Task: estimate the r2SCAN result for KMnGaAs₂ in No. 119.
Answer: net magnetic moment μ 0.0 μB/atom

Task: estimate the r2SCAN+rVV10 result for Tl₃SbTeSe₂ in No. 19.
Answer: bulk elastic modulus 23 GPa

Task: estimate the r2SCAN result for Ba₂MnPb₂ in No. 72.
Answer: computed bandgap energy 0.0 eV

Q: What does r2SCAN give for KEuFe₄As₄ in No. 123?
A: The maximum atomic magnetic moment μ_max is 6.78 μB, the magnetisation μ0M is 0.00 T, the magnitude of the spin polarisation of the Fermi-level density of states is 0.0 % and the energy advantage of parallel spin alignment over the best alternative arrangement is -126 meV per magnetic atom.

Q: What does r2SCAN+rVV10 give for CsPt₂Se₃ in No. 166?
A: The net magnetic moment μ is 0.0 μB/atom.

Q: What does r2SCAN give for LaNiP in P63/mmc?
A: The net magnetic moment μ is 0.0 μB/atom.

Task: estimate the r2SCAN result for TiFeRh₂ in No. 225.
Answer: density ρ 9.22 g/cm3, E_compound − E_competing phases 85 meV atom⁻¹, crystal binding energy relative to isolated atoms 5.59 eV atom⁻¹ and density of states at the Fermi level 1.05 per eV per atom

Task: estimate the HSE06 result for Cs₂AgTcCl₆ in No. 225.
Answer: computed Eg (direct) 1.75 eV